r²SCAN run on HfZr2Ti3N6 (C2/m), (100) surface, 9.3 Å film finished: average nearest-neighbor distance ⟨d_NN⟩ = 2.095 angstrom, separation of the film's two opposite outermost atomic planes = 7.721 angstrom, smallest interatomic separation = 1.990 angstrom
GGA-PBE run on NiCo₂Fe₃(11-20) surface (P-3m1, #164), 6.0 Å thick finished: average nearest-neighbor distance ⟨d_NN⟩ = 2.415 angstrom, separation of the film's two opposite outermost atomic planes = 4.124 angstrom, smallest interatomic separation = 2.357 angstrom
GGA-PBEsol run on rutile-type rhodium dioxide(100) surface, 6.7 Å thick finished: average nearest-neighbor distance ⟨d_NN⟩ = 1.934 angstrom, separation of the film's two opposite outermost atomic planes = 6.244 angstrom, smallest interatomic separation = 1.922 angstrom
GGA-PBEsol run on Al₂Ga₃As₃Sb₂(11-20) surface (R3m, #160), 8.3 Å thick finished: average nearest-neighbor distance ⟨d_NN⟩ = 2.486 angstrom, separation of the film's two opposite outermost atomic planes = 7.297 angstrom, smallest interatomic separation = 2.428 angstrom
GGA-PBE run on NiPtSi₂(100) surface (Pmn2₁, #31), 3.5 Å thick finished: average nearest-neighbor distance ⟨d_NN⟩ = 2.249 angstrom, separation of the film's two opposite outermost atomic planes = 1.794 angstrom, smallest interatomic separation = 2.201 angstrom
GGA-PBE run on CuPt-ordered GaInAs₂(11-20) surface, 10.6 Å thick finished: average nearest-neighbor distance ⟨d_NN⟩ = 2.523 angstrom, separation of the film's two opposite outermost atomic planes = 9.186 angstrom, smallest interatomic separation = 2.462 angstrom
GGA-PBEsol run on ScInN2 (R-3m), (10-10) surface, 3.8 Å film finished: average nearest-neighbor distance ⟨d_NN⟩ = 2.122 angstrom, separation of the film's two opposite outermost atomic planes = 2.381 angstrom, smallest interatomic separation = 2.052 angstrom
GGA-PBE run on HfPtSi2 (Pmc21), (010) surface, 20.4 Å film finished: average nearest-neighbor distance ⟨d_NN⟩ = 2.556 angstrom, separation of the film's two opposite outermost atomic planes = 19.52 angstrom, smallest interatomic separation = 2.467 angstrom
GGA-PBE run on copper (Cu), (111)-cut slab, thickness ≈ 10 Å, Ir substituted for the outermost Cu finished: average nearest-neighbor distance ⟨d_NN⟩ = 2.559 angstrom, thickness between the outermost atoms = 8.688 angstrom, first-neighbor distance from a substitutional site to the film's host atoms = 2.676 angstrom
GGA-PBE run on ZnSiSe3 (R3c), (11-20) surface, 6.5 Å film (remark: doubtful: the cells may differ in a second way, such as a distortion that only some of them made, so their differences needn't come from the stated change) finished: average nearest-neighbor distance ⟨d_NN⟩ = 2.341 angstrom, separation of the film's two opposite outermost atomic planes = 5.888 angstrom, smallest interatomic separation = 2.241 angstrom
PBE+D3(BJ) run on Sn₅CdO₆ (Pmm2, #25), 2D form, 2-layer finished: average nearest-neighbor distance ⟨d_NN⟩ = 2.191 angstrom, thickness between the outermost atoms = 7.104 angstrom, average interlayer distance d = 4.762 angstrom
GGA-PBEsol run on NiCuSe2S2 (P2/m), (110) surface, 11.6 Å film finished: average nearest-neighbor distance ⟨d_NN⟩ = 2.267 angstrom, separation of the film's two opposite outermost atomic planes = 10.05 angstrom, smallest interatomic separation = 2.103 angstrom
GGA-PBE run on anatase TiO2 (I41/amd), (110) surface, 6.7 Å film finished: average nearest-neighbor distance ⟨d_NN⟩ = 1.859 angstrom, separation of the film's two opposite outermost atomic planes = 5.636 angstrom, smallest interatomic separation = 1.797 angstrom
GGA-PBEsol run on fcc cobalt(111) surface, 10.0 Å thick finished: average nearest-neighbor distance ⟨d_NN⟩ = 2.416 angstrom, separation of the film's two opposite outermost atomic planes = 7.945 angstrom, smallest interatomic separation = 2.408 angstrom
GGA-PBEsol run on ZrTiSi4 (Amm2), (010) surface, 3.6 Å film finished: average nearest-neighbor distance ⟨d_NN⟩ = 2.436 angstrom, separation of the film's two opposite outermost atomic planes = 2.749 angstrom, smallest interatomic separation = 2.358 angstrom
GGA-PBEsol run on Zr₂HfN₃(110) surface (I4/mmm, #139), 4.5 Å thick finished: average nearest-neighbor distance ⟨d_NN⟩ = 2.196 angstrom, separation of the film's two opposite outermost atomic planes = 2.405 angstrom, smallest interatomic separation = 2.122 angstrom
r²SCAN run on NbTiC₂(11-20) surface (R-3m, #166), 4.6 Å thick finished: average nearest-neighbor distance ⟨d_NN⟩ = 2.146 angstrom, separation of the film's two opposite outermost atomic planes = 3.120 angstrom, smallest interatomic separation = 2.081 angstrom
GGA-PBEsol run on Mn₂SiGe(100) surface (P2₁, #4), 9.1 Å thick finished: average nearest-neighbor distance ⟨d_NN⟩ = 2.353 angstrom, separation of the film's two opposite outermost atomic planes = 7.880 angstrom, smallest interatomic separation = 2.309 angstrom
GGA-PBEsol run on B1 hafnium mononitride(001) surface, 9.0 Å thick finished: average nearest-neighbor distance ⟨d_NN⟩ = 2.184 angstrom, separation of the film's two opposite outermost atomic planes = 6.854 angstrom, smallest interatomic separation = 2.112 angstrom
GGA-PBE run on K₂BrI(110) surface (P4/mmm, #123), 5.9 Å thick finished: average nearest-neighbor distance ⟨d_NN⟩ = 3.434 angstrom, separation of the film's two opposite outermost atomic planes = 3.327 angstrom, smallest interatomic separation = 3.354 angstrom
r²SCAN run on MoW₂Si₆(001) surface (C222, #21), 6.6 Å thick finished: average nearest-neighbor distance ⟨d_NN⟩ = 2.512 angstrom, separation of the film's two opposite outermost atomic planes = 4.495 angstrom, smallest interatomic separation = 2.443 angstrom
GGA-PBE run on SnSiO₄(100) surface (I-4, #82), 8.0 Å thick finished: average nearest-neighbor distance ⟨d_NN⟩ = 1.697 angstrom, separation of the film's two opposite outermost atomic planes = 5.531 angstrom, smallest interatomic separation = 1.629 angstrom
r²SCAN run on cadmium metal (Cd) (I4/mmm, #139), (001) surface plane, 10.1 Å thick finished: average nearest-neighbor distance ⟨d_NN⟩ = 2.985 angstrom, separation of the film's two opposite outermost atomic planes = 8.840 angstrom, smallest interatomic separation = 2.910 angstrom
GGA-PBE run on zincblende boron antimonide(110) surface, 9.3 Å thick finished: average nearest-neighbor distance ⟨d_NN⟩ = 2.251 angstrom, separation of the film's two opposite outermost atomic planes = 7.877 angstrom, smallest interatomic separation = 2.218 angstrom